bixbyite In2O3, Ir atom occupying an In lattice site, charge +3, spin 3/2, on the In site with 6 O at a mean 2.18 Å, about S6 symmetry, nucleus: In with 6 O at 2.11 to 2.27 Å, 3.88 Å from the atom with the most spin, mean of 6 alike by HSE → quadrupole coupling eQVzz/h of ¹¹⁵In -149 MHz, field-gradient asymmetry η 0.42, net spin on the atom (in its Voronoi cell) 0.000 electrons, net s spin on the atom (in its PAW sphere) -0.001 electrons, net d spin on the atom (in its PAW sphere) 0.001 electrons
Ga1 N1, complex of a Cd atom occupying a Ga lattice site and an In atom occupying a Ga lattice site, charge +1, spin 1, about C1 symmetry, nucleus: In with 4 N at 2.10 to 2.12 Å, part of the defect, 5.15 Å from the atom with the most spin by r²SCAN on HSE06 geometries → quadrupole coupling eQVzz/h of ¹¹⁵In 74.6 MHz, net spin on the atom (in its Voronoi cell) 0.000 electrons